Computed values

HSE06 predicts that nitrogen in an interstitial position in B-tantalum(V) oxide (remark: this charge state isn't settled) has a nearest-neighbour distance d_NN of N (neighbour: O), charge +3 of 1.24 Å, a nearest-neighbour distance d_NN of N (neighbour: O), charge 0 of 1.27 Å, a nearest-neighbour distance d_NN of N (neighbour: O), charge -1 of 1.45 Å and a nearest-neighbour distance d_NN of N (neighbour: Ta), charge -3 of 2.10 Å.
r2SCAN gives nitrogen at the oxygen position in monoclinic gallia (Wyckoff letter i, multiplicity 4, bonded to 3 Ga, mean bond length 1.87 Å) a nearest-neighbour distance d_NN of N (neighbour: O), charge +1 of 1.53 Å, an off-centre displacement of the N atom at charge +1 of 0.58 Å, a nearest-neighbour distance d_NN of N (neighbour: Ga), charge 0 of 1.88 Å, an off-centre displacement of the N atom at charge 0 of 0.02 Å, a nearest-neighbour distance d_NN of N (neighbour: Ga), charge -1 of 1.80 Å and an off-centre displacement of the N atom at charge -1 of 0.05 Å.
DD-RSH-CAM predicts that N on O's site in ZrO2 [Pca21] (on the 4a site with 3 Zr + 1 O neighbours at a mean 2.23 Å) has a nearest-neighbour distance d_NN of N (neighbour: O), charge +2 of 1.37 Å, an off-centre displacement of the N atom at charge +2 of 1.04 Å, a nearest-neighbour distance d_NN of N (neighbour: O), charge +1 of 1.49 Å, an off-centre displacement of the N atom at charge +1 of 0.35 Å, a nearest-neighbour distance d_NN of N (neighbour: Zr), charge 0 of 2.11 Å and an off-centre displacement of the N atom at charge 0 of 0.02 Å.